Crystal & Space group & System & Method & Remark & Result \\
\hline
Rb$_{6}$Te$_{2}$SeS & P3, trigonal & - & r²SCAN+SOC & - & ΔH$_{f}$ -1.18 eV per atom \\
Ca$_{2}$InO$_{3}$Cl & P4/nmm, tetragonal & - & GGA-PBEsol & - & ΔH$_{f}$ -2.29 eV per atom \\
Nb$_{2}$RuMo & C2/m, monoclinic & - & GGA-PBEsol & - & lowest optical-branch frequency at the BZ center (negative for an imaginary mode) 90.05 cm^-1; electron-phonon coupling strength λ 0.447; mean free path of electrons at 300 K 7.720 nm \\
InGa$_{4}$Al$_{3}$As$_{8}$ & R3m, rhombohedral & - & HSE & - & electron effective mass 0.08 m₀ \\
In5GaAsP3Sb2 & P1 & - & MACE-MPA-0+D3(BJ) (machine-learned potential) & - & bulk modulus 59 GPa \\
HfZrV$_{2}$Si$_{2}$ & I4mm, tetragonal & - & HSE & without LO-TO splitting & highest phonon wavenumber at q = 0 (without LO–TO splitting) 387 cm^-1 \\
Al5As3Sb2 & I-4m2 & - & DFT-LDA & - & orientationally averaged effective hole mass (harmonic average) 0.206 m₀ \\
AgCuSb & F$\bar{4}$3m, cubic & ε$_{biax}$ = -4.5% in the (001) plane & LDA+SOC & - & DOS near E$_{F}$ (about ±0.2 eV) 0.354 states/eV per atom; avg. Fermi velocity v$_{F}$ 8.985 10⁵ m/s \\
ordered Sr$_{0.25}$Ca$_{0.75}$O & Pm$\bar{3}$m, cubic & - & AFQMC & - & cohesive energy (E$_{coh}$) 5.402 eV per atom \\
Hf$_{2}$WPd & P4/mmm, tetragonal & +3% strain applied along the [110] axis & DFT-LDA & - & DOS near E$_{F}$ (about ±0.2 eV) 0.718 states/eV per atom; avg. Fermi velocity v$_{F}$ 4.065 10⁵ m/s \\
ZrVBr$_{6}$ & P$\bar{3}$1m, trigonal & 3 GPa & rVV10 & - & magnetic moment per atom 0.00 μB/atom \\
CuZn$_{2}$AlSe$_{4}$ & I$\bar{4}$2m, tetragonal & - & GGA-PBEsol & doubtful & static k value 10.4 \\
LuBrI$_{2}$ & P2$_{1}$/m, monoclinic & ε$_{biax}$ = -1.5% in the (010) plane & HSE06+D3(BJ) & without LO-TO splitting & highest phonon wavenumber at q = 0 (without LO–TO splitting) 167 cm^-1 \\
Au$_{2}$HgSiS$_{3}$Se & Cm, monoclinic & - & r²SCAN & - & lowest optical-branch frequency at the BZ center (negative for an imaginary mode) 17.14 cm^-1 \\
ordered MgSe$_{0.5}$Te$_{0.5}$ & R$\bar{3}$m, rhombohedral & +1% strain along the [1$\bar{1}$00] axis, no transverse cell relaxation & r²SCAN & - & average nearest-neighbour interatomic distance 2.829 angstrom; shortest center-to-vertex distance in the Se coordination polyhedron 2.797 angstrom; longest Se bond length in the first coordination shell 2.817 angstrom \\
Fr$_{2}$MoCuI$_{6}$ & Fm$\bar{3}$m, cubic & - & HSE & not the ground state & highest spin moment of any atom 2.618 Bohr magnetons \\
SSeTe2Ti2 & P3m1 & constrained to the Hf2SSeTe2 lattice & HSE06+D3(BJ) & - & DOS near E$_{F}$ (about ±0.4 eV) 0.329 states/eV per atom \\
InGa$_{2}$S$_{2}$Se & Cm, monoclinic & - & MACE-MPA-0+D3(BJ) (machine-learned potential) & - & bulk modulus 30 GPa \\
SrNiBr$_{6}$ & R$\bar{3}$m, rhombohedral & - & PBEsol+DMFT & - & max. long-lived d moment (PM state) 0.035 Bohr magnetons; largest equal-time local magnetic moment of any d shell 1.062 Bohr magnetons \\
RhAg$_{5}$ & P4/mmm, tetragonal & - & TM & - & magnetic moment per atom 0.11 μB/atom \\
distrontium stannate (Sr$_{2}$SnO$_{4}$) & Cmce, orthorhombic & - & HSE & - & cell parameter a 5.715 angstrom; cell length b 12.47 angstrom; lattice parameter c 5.816 angstrom; calculated density 5.734 g/cm^3; average nearest-neighbour interatomic distance 2.152 angstrom; shortest center-to-vertex distance in the O coordination polyhedron 2.049 angstrom \\
MoIr$_{2}$CuAl$_{4}$ & P4mm, tetragonal & - & r²SCAN & - & mean atomic volume 13.7 Å³ per atom \\
BAs & P63/mmc & - & DFT-LDA & - & DOS near E$_{F}$ (about ±0.2 eV) 0.310 states/eV per atom; avg. Fermi velocity v$_{F}$ 11.44 10⁵ m/s; energy difference ΔE with respect to the zincblende phase 977.4 meV per atom \\
SrHfPd$_{2}$Al & I$\bar{4}$m2, tetragonal & - & PBEsol+DMFT & - & calculated band gap E$_{g}$ 0.00 eV \\
BaSr$_{3}$Hf$_{4}$O$_{12}$ & P4/mmm, tetragonal & - & GGA-PBEsol & doubtful & orientationally averaged effective hole mass (harmonic average) 1.436 m₀ \\
Sr$_{2}$NiO$_{2}$F$_{2}$ & I4/mmm, tetragonal & - & GGA-PBEsol & - & DOS near E$_{F}$ (about ±0.2 eV) 0.424 states/eV per atom; spin polarization near the Fermi level -66.32 %; Voigt–Reuss–Hill shear modulus 47.66 GPa; VRH-averaged elastic modulus E 123.8 GPa; second-order elastic constant C$_{11}$ 158.6 GPa; second-order elastic constant C$_{12}$ 105.4 GPa \\
ordered InSb$_{0.5}$P$_{0.5}$ & P$\bar{4}$m2, tetragonal & - & r²SCAN+D3(BJ) & - & ΔH$_{f}$ -0.23 eV per atom \\
KLiCu2Br4 & I222 & +0.5% uniaxial strain along [010] & r²SCAN & - & mean atomic volume 27.9 Å³ per atom \\
Pt2Pd & I4/mmm & - & r²SCAN & - & calculated band gap E$_{g}$ 0.00 eV \\
SrPtGe3 & I4mm & - & optB88-vdW & - & ΔH$_{f}$ -0.61 eV per atom \\
Pt$_{2}$Cu$_{5}$Ag & I4/mmm, tetragonal & - & r²SCAN+D3(BJ)-ATM+SOC & - & mean atomic volume 13.1 Å³ per atom \\
CoIrAg & I4mm, tetragonal & - & TPSS & doubtful: it includes the strain energy of another functional's geometry & ΔH$_{f}$ 0.29 eV per atom \\